At the r2SCAN+SOC level, the (0001) surface of Mg2In7 (P-31m) (7.3 Å film) shows a surface energy of 0.54 J m⁻².